DFT results

1. Hf2 N2 Po1 (I4/mmm): DFT (r2SCAN) ρ_calc 11.10 g/cc, formation energy ΔEcp relative to the most competing phases 92 meV atom⁻¹, cohesive energy (E_coh) 6.34 eV/atom, density of states at the Fermi level 0.17 per eV per atom
2. Pb4Mg2Nb3SbO20 (Pc): DFT (r2SCAN) ρ_calc 7.26 g/cc, formation energy ΔEcp relative to the most competing phases 23 meV atom⁻¹, cohesive energy (E_coh) 5.09 eV/atom
3. Al4SbSiTe3 (C2/m): r2SCAN+D4 ρ_calc 3.97 g/cc, formation energy ΔEcp relative to the most competing phases 41 meV atom⁻¹
4. Cs2 Ge5 Ni3 (R-3m): r2SCAN+rVV10 ρ_calc 5.92 g/cc, formation energy ΔEcp relative to the most competing phases 164 meV atom⁻¹, cohesive energy (E_coh) 3.80 eV/atom, density of states at the Fermi level 0.65 per eV per atom
5. ordered Mg0.25Hg0.5Zn0.25S (I-42m): r2SCAN+rVV10 ρ_calc 5.56 g/cc, formation energy ΔEcp relative to the most competing phases 48 meV atom⁻¹, cohesive energy (E_coh) 2.90 eV/atom
6. Bi2 N3 S2 Sc6 (P-3m1): DFT (r2SCAN) ρ_calc 5.84 g/cc, cohesive energy (E_coh) 5.49 eV/atom, density of states at the Fermi level 0.293 per eV per atom
7. Hg1 O3 Zr1 (Pnma): DFT (r2SCAN) ρ_calc 8.63 g/cc, formation energy ΔEcp relative to the most competing phases 114 meV atom⁻¹, cohesive energy (E_coh) 5.23 eV/atom
8. B2 Fe1 (P6_3/mmc): DFT (r2SCAN) ρ_calc 5.65 g/cc, formation energy ΔEcp relative to the most competing phases 68 meV atom⁻¹, cohesive energy (E_coh) 5.79 eV/atom, density of states at the Fermi level 0.28 per eV per atom
9. Ca3 O8 Rb4 W1 (P6_3/mmc): r2SCAN+rVV10 ρ_calc 5.03 g/cc, formation energy ΔEcp relative to the most competing phases 105 meV atom⁻¹, cohesive energy (E_coh) 5.01 eV/atom
10. ScWMo2 (P4/nmm): DFT (PBEsol) ρ_calc 10.20 g/cc, formation energy ΔEcp relative to the most competing phases 6 meV atom⁻¹, density of states at the Fermi level 0.51 per eV per atom
11. Ba4 P2 S1 (Cc): r2SCAN+rVV10 ρ_calc 4.72 g/cc, formation energy ΔEcp relative to the most competing phases -30 meV atom⁻¹, cohesive energy (E_coh) 4.35 eV/atom
12. As1 Cl1 Hg3 S4 (P6_3mc): r2SCAN+rVV10 ρ_calc 6.43 g/cc, formation energy ΔEcp relative to the most competing phases 8 meV atom⁻¹, cohesive energy (E_coh) 2.44 eV/atom
13. Cu2 Ge1 O3 (P6_3/m): DFT (r2SCAN) ρ_calc 4.98 g/cc, formation energy ΔEcp relative to the most competing phases 160 meV atom⁻¹, cohesive energy (E_coh) 4.37 eV/atom
14. Au1 Nb1 Ta1 (P4/nmm): DFT (PBEsol) ρ_calc 15.01 g/cc, formation energy ΔEcp relative to the most competing phases 28 meV atom⁻¹, density of states at the Fermi level 0.83 per eV per atom
15. LiRuRhSn (F-43m): r2SCAN+rVV10 ρ_calc 9.47 g/cc, formation energy ΔEcp relative to the most competing phases 159 meV atom⁻¹, cohesive energy (E_coh) 4.64 eV/atom, density of states at the Fermi level 0.85 per eV per atom
16. SrPbSIF (P4/nmm): optB86b-vdW ρ_calc 5.56 g/cc, formation energy ΔEcp relative to the most competing phases 43 meV atom⁻¹